We ran LAK on Ni2Mo3O8 (P6_3mc) and found that its net moment is 0.31 μB per atom.
We ran BLYP on Fe3P (I-4) and found that its net moment is 1.48 μB per atom. Experimentally, it has a saturation moment per atom of 1.44 μB (saturation, extrapolated).